Computed values

Within LAK on r²SCAN geometries, an O atom (bonded to 1 In, 1 Ga and 1 Zn; 2.70 Å from the defect) (the lower in coupling of 2 such) at an O vacancy holding one H (charge -1; as H on metal; the missing O was bonded to 1 In and 2 Ga; nearest metals Ga at 1.6 Å, Ga at 1.8 Å, In at 2.3 Å, Zn at 3.2 Å and Zn at 3.2 Å) in amorphous InGaZnO4 of low density (4.75 g/cm³) (remark: such values missed their lab check; a learned potential made the glass; metals trap two of the electrons, and in HSE06 such forms are almost never as stable as charge +1) is found to have a ¹⁷O NMR quadrupolar coupling parameter C_Q of -3.76 MHz.

An O atom (bonded to 2 In and 1 Ga; 4.00 Å from the defect) at interstitial H (charge -1; as H on metal; nearest metals Zn at 1.8 Å, In at 1.9 Å, Zn at 3.0 Å, Zn at 3.1 Å and In at 3.2 Å) in amorphous phase of In-Ga-Zn-O with 4:2:3 cation stoichiometry was studied in LAK on r²SCAN geometries (remark: such values missed their lab check; a learned potential made the glass; usually not the lowest form at this charge), where its ¹⁷O NMR quadrupolar coupling parameter C_Q equals 3.42 MHz.

An O atom (bonded to 1 In and 4 Zn; 2.91 Å from the defect) at an O vacancy holding two H (charge +2; as one H on metal and a hydroxyl; the missing O was bonded to 1 In and 3 Zn; nearest metals Zn at 2.0 Å, Zn at 2.3 Å, Zn at 2.4 Å, In at 2.4 Å and Zn at 3.2 Å) in amorphous In-Zn oxide (In:Zn = 1:3) was studied in r²SCAN (remark: such values missed their lab check; a learned potential made the glass), where its ¹⁷O NMR quadrupolar coupling parameter C_Q equals 1.66 MHz and its asymmetry η$_Q$ of the quadrupole coupling tensor equals 0.76.

An O atom (bonded to 4 Zn; 3.48 Å from the defect) at an O vacancy holding one H (charge +1; as H on metal; the missing O was bonded to 4 Zn; nearest metals Zn at 1.9 Å, Zn at 2.0 Å, Zn at 2.0 Å, Zn at 2.8 Å and Zn at 3.1 Å) in a-InZnO (In:Zn = 1:5) was studied in r²SCAN (remark: such values missed their lab check; a learned potential made the glass), where its ¹⁷O NMR quadrupolar coupling parameter C_Q equals 1.31 MHz and its asymmetry η$_Q$ of the quadrupole coupling tensor equals 0.39.

Within HSE06 on r²SCAN geometries, an O atom (bonded to 2 In and 1 Ga at 1.84 to 2.14 Å) (the higher in coupling of 2 such) in amorphous In-Ga oxide (In:Ga = 1:1) (defect-free, quenched sample 2) (remark: such values missed their lab check; a learned potential made the glass) is found to have a ¹⁷O NMR quadrupolar coupling parameter C_Q of 4.87 MHz.

An O atom (bonded to 1 Ga and 2 Zn; 2.42 Å from the defect) at interstitial H (charge -1; as H on metal; nearest metals In at 1.8 Å, Zn at 1.9 Å, Zn at 1.9 Å, Zn at 2.3 Å and Ga at 3.2 Å) in amorphous In-Ga-Zn oxide (In:Ga:Zn = 2:1:1) was studied in LAK on r²SCAN geometries (remark: such values missed their lab check; a learned potential made the glass; usually not the lowest form at this charge), where its ¹⁷O NMR quadrupolar coupling parameter C_Q equals 4.03 MHz.

Within HSE06 on r²SCAN geometries, an O atom (bonded to 3 In; to 3 In and 1 Zn without the defect; 2.02 Å from the defect) at an O vacancy (charge +2; the missing O was bonded to 2 In and 2 Zn; nearest metals In at 2.0 Å, Zn at 2.4 Å, In at 2.5 Å, Zn at 3.2 Å and Zn at 3.3 Å) in amorphous phase of In-Ga-Zn-O with 1:1:2 cation stoichiometry (remark: such values missed their lab check; a learned potential made the glass; includes a lasting rearrangement of the glass) is found to have a ¹⁷O NMR quadrupolar coupling parameter C_Q of 6.15 MHz.

An O atom (bonded to 2 Ga and 1 Zn at 1.78 to 2.16 Å) in amorphous In-Ga-Zn oxide (In:Ga:Zn = 1:3:6) (defect-free, quenched sample 2) was studied in HSE06 on r²SCAN geometries (remark: such values missed their lab check; a learned potential made the glass; the sign means little, as η is near 1), where its ¹⁷O NMR quadrupolar coupling parameter C_Q equals 4.80 MHz.